Calculated properties

rev-vdW-DF2 run on As1 Ni2 Se2 (space group P63/mmc), two-dimensional structure, 2 ML finished: E_vac − EF = 5.4 eV
DFT-LDA run on C1 Si4 (space group I41/amd), (110) facet, film 9.9 angstroms in thickness finished: E_vac − EF = 4.6 eV